Calculated properties

Calculations on K(NH3)2NH2 (C222_1) with r2SCAN+rVV10 yield a u_rms(H) along a at 298 K of 0.250 Å, a √⟨u_b²⟩ of H at 298 K of 0.252 Å and an rms thermal displacement of H atoms parallel to c at 298 K of 0.238 Å.
Calculations on Zr2TiS6 (C2/m) with r2SCAN+rVV10 yield a u_rms(S) along a at 298 K of 0.097 Å, a √⟨u_b²⟩ of S at 298 K of 0.084 Å and an rms thermal displacement of S atoms parallel to c at 298 K of 0.094 Å.
Calculations on NbO(PO4) (Pna2_1) with DFT (r2SCAN) yield a u_rms(Nb) along a at 298 K of 0.070 Å, a √⟨u_b²⟩ of Nb at 298 K of 0.067 Å, an rms thermal displacement of Nb atoms parallel to c at 298 K of 0.069 Å, a u_rms(P) along a at 298 K of 0.067 Å, a √⟨u_b²⟩ of P at 298 K of 0.070 Å and an rms thermal displacement of P atoms parallel to c at 298 K of 0.070 Å.
Calculations on Cs2MnSnTe4 (Fddd) with r2SCAN+rVV10 yield a u_rms(Sn) along a at 298 K of 0.133 Å, a √⟨u_b²⟩ of Sn at 298 K of 0.158 Å, an rms thermal displacement of Sn atoms parallel to c at 298 K of 0.154 Å, a u_rms(Te) along a at 298 K of 0.151 Å, a √⟨u_b²⟩ of Te at 298 K of 0.187 Å and an rms thermal displacement of Te atoms parallel to c at 298 K of 0.167 Å.
With DFT (r2SCAN), we obtain for Ca3SiO (Pnma) a u_rms(O) along a at 298 K of 0.080 Å, a √⟨u_b²⟩ of O at 298 K of 0.080 Å and an rms thermal displacement of O atoms parallel to c at 298 K of 0.080 Å.
Calculations on ZrCuSiAs-type LaZnAsO with DFT (r2SCAN) yield an rms thermal displacement of La atoms parallel to c at 298 K of 0.083 Å, a La RMS displacement ⊥ c at 298 K of 0.074 Å, an rms thermal displacement of Zn atoms parallel to c at 298 K of 0.113 Å, a Zn RMS displacement ⊥ c at 298 K of 0.102 Å, an rms thermal displacement of As atoms parallel to c at 298 K of 0.091 Å and an As RMS displacement ⊥ c at 298 K of 0.090 Å.
Calculations on Ba2Bi2Si4O13 (C2/c) with DFT (r2SCAN) yield a u_rms(Si) along a at 298 K of 0.079 Å, a √⟨u_b²⟩ of Si at 298 K of 0.075 Å, an rms thermal displacement of Si atoms parallel to c at 298 K of 0.074 Å, a u_rms(O) along a at 298 K of 0.114 Å, a √⟨u_b²⟩ of O at 298 K of 0.102 Å and an rms thermal displacement of O atoms parallel to c at 298 K of 0.095 Å.
Calculations on CrSb2S6 (C2/m) with r2SCAN+rVV10 yield a u_rms(S) along a at 298 K of 0.103 Å, a √⟨u_b²⟩ of S at 298 K of 0.098 Å and an rms thermal displacement of S atoms parallel to c at 298 K of 0.097 Å.
With DFT (r2SCAN), we obtain for Ca2Al3O5(OH)3 (Cmce) a u_rms(Ca) along a at 298 K of 0.082 Å, a √⟨u_b²⟩ of Ca at 298 K of 0.092 Å, an rms thermal displacement of Ca atoms parallel to c at 298 K of 0.098 Å, a u_rms(Al) along a at 298 K of 0.070 Å, a √⟨u_b²⟩ of Al at 298 K of 0.072 Å and an rms thermal displacement of Al atoms parallel to c at 298 K of 0.075 Å.
Calculations on Zr2Ni2AlSb (I-42d) with DFT (r2SCAN) yield an rms thermal displacement of Sb atoms parallel to c at 298 K of 0.065 Å and a Sb RMS displacement ⊥ c at 298 K of 0.062 Å.
Calculations on Cs3MnCl5 (I4/mcm) with r2SCAN+U+rVV10 yield an rms thermal displacement of Cs atoms parallel to c at 298 K of 0.175 Å, a Cs RMS displacement ⊥ c at 298 K of 0.160 Å, an rms thermal displacement of Mn atoms parallel to c at 298 K of 0.132 Å, a Mn RMS displacement ⊥ c at 298 K of 0.160 Å, an rms thermal displacement of Cl atoms parallel to c at 298 K of 0.184 Å and a Cl RMS displacement ⊥ c at 298 K of 0.182 Å.
With DFT (r2SCAN), we obtain for D024 TiPt3 an rms thermal displacement of Ti atoms parallel to c at 298 K of 0.070 Å, a Ti RMS displacement ⊥ c at 298 K of 0.069 Å, an rms thermal displacement of Pt atoms parallel to c at 298 K of 0.064 Å and a Pt RMS displacement ⊥ c at 298 K of 0.063 Å.
Calculations on Cs6AlSb3 (P2_1/m) with r2SCAN+rVV10 yield a u_rms(Sb) along a at 298 K of 0.143 Å, a √⟨u_b²⟩ of Sb at 298 K of 0.160 Å and an rms thermal displacement of Sb atoms parallel to c at 298 K of 0.138 Å.
Calculations on CdInPSe (R3m) with r2SCAN+rVV10 yield an rms thermal displacement of Se atoms parallel to c at 298 K of 0.108 Å and a Se RMS displacement ⊥ c at 298 K of 0.124 Å.
Calculations on Ba3MnUS6 (R-3c) with r2SCAN+rVV10 yield an rms thermal displacement of S atoms parallel to c at 298 K of 0.091 Å and a S RMS displacement ⊥ c at 298 K of 0.099 Å.
With DFT (r2SCAN), we obtain for NbNiSi (Pnma) a u_rms(Si) along a at 298 K of 0.064 Å, a √⟨u_b²⟩ of Si at 298 K of 0.059 Å and an rms thermal displacement of Si atoms parallel to c at 298 K of 0.068 Å.